Computed values

compound & case & method & remark & C_Q(⁷¹Ga) [MHz] & η (EFG) \\
\hline
amorphous InGaZnO$_4$ (a-InGaZnO$_4$) & Ga atom (bonded to 5 O; 3.63 Å from the defect) at interstitial H (charge -1; as a hydroxyl; nearest metals Ga at 2.4 Å, In at 2.6 Å, Ga at 2.7 Å, Zn at 2.8 Å and In at 3.3 Å) & r²SCAN & such values missed their lab check; a learned potential made the glass; it may ionize in a larger cell; metals trap two of the electrons, and in HSE06 such forms are almost never as stable as charge +1 & 18.2 & 0.40 \\